DFT results

According to BEEF-vdW, HfNb2P [Cmcm] (under 20 GPa) has a calculated band gap of 0.00 eV.